- O₂Si≡Si• centre near the SiO2/Si(111) interface, 1.4 Å into the amorphous SiO2 from interface 1: TASK (remark: one site in one model; shallow levels aren't counted) equilibrium trap charge state with EF at Ev of Si 1 e, stable charge state at the Si CBM 0.00 e